HSE06+D3(BJ) predicts that Pb<sub>4</sub>H<sub>6</sub>Cl<sub>10</sub>Si<sub>4</sub> in P-1, #2 (-3.6% uniaxial strain along [100]) has a calculated smallest direct gap of 3.029 eV and a hole mass (harmonic mean over directions) of 5.221 m_e.